Simulation summary

Si at an W site in a-W2N, mean of the per-site values; RPBE on r2SCAN geometries (remark: not checked against measurements; a learned potential made the glass; some hops end in hardly any well; some hops differ from the host atom's; sites were chosen for an easy hop of the host's atom); activation energy of the vacancy hop relative to W's own (barrier difference less binding): -0.39 eV